DD-r2SCANH predicts that Ti2PtNiGe2 (#160) has a calculated band gap of 1.08 eV.
hybrid DFT (HSE06) gives Mo3Co3Al2 (#155) a calculated band gap of 0.00 eV.
hybrid DFT (HSE06) predicts that LaPdCuZn (#160) (-1.5% biaxial strain in the (0001) plane) has a calculated band gap of 0.00 eV.
hybrid DFT (HSE06) gives LiIBr2 (#166) a calculated band gap of 1.87 eV.
DFT (PBEsol) gives MoCo3SiGe3 (P1) (at 7.5 GPa) a calculated band gap of 0.00 eV.
HSEsol gives Co4Ga3Al (R-3m) (at 6 GPa) a calculated band gap of 0.00 eV.
r2SCAN0 predicts that In3GaAl4SbAs7 (#6) (+2.4% biaxial strain in the (100) plane) has a calculated band gap of 1.62 eV.
LDA (VWN) predicts that Pt5CuP (#123) (on the lattice of Pt5AgP) has a calculated band gap of 0.00 eV.
hybrid DFT (HSE06) predicts that Li9BiSb2 (#71) (-1.5% biaxial strain in the (001) plane) has a calculated band gap of 0.98 eV.
hybrid DFT (HSE06) gives Zr2PdAuGa2 (P3m1) (P3m1 order with 50% unlike pairs) a calculated band gap of 0.00 eV.
DFT (PBEsol) predicts that LaYRh2In4 (#12) (at 4.5 GPa) has a calculated band gap of 0.00 eV.
rev-vdW-DF2 predicts that AgAu2Sn (#36) has a calculated band gap of 0.00 eV.